Calculations on the (001) surface of LiBeBO3 [P-1] with HSE06, as a correction to r2SCAN+rVV10 yield a HSE06 depth of the valence band maximum below the vacuum level of 7.67 eV and an electron affinity (EA) from the HSE06 hybrid functional of -0.57 eV.
Calculations on a rhombohedral Mo2 O8 Pb1 Tl2(11$\bar{2}$0) slab [R$\bar{3}$m, #166] (against: GaAs) with HSE06, as a correction to r2SCAN+rVV10 (remark: the crystal distorts in a learned potential) yield a HSE06 depth of the valence band maximum below the vacuum level of 7.10 eV and an electron affinity (EA) from the HSE06 hybrid functional of 2.93 eV.
Calculations on a tetragonal Br4 F2 Rb2 Ti1(101) slab [I4/mmm, #139] (atoms: as cut) with HSE06, as a correction to r2SCAN+rVV10 yield a HSE06 depth of the valence band maximum below the vacuum level of 6.56 eV and an electron affinity (EA) from the HSE06 hybrid functional of 3.85 eV.
Calculations on a monoclinic Ge1 La1 S3(10$\bar{2}$) slab [P2$_1$/c, #14] with HSE06, as a correction to r2SCAN+rVV10 (remark: about 0.9 eV more on a face of like energy) yield a HSE06 depth of the valence band maximum below the vacuum level of 5.49 eV and a hybrid-functional (HSE06) electron affinity at the most stable facet of 2.64 eV.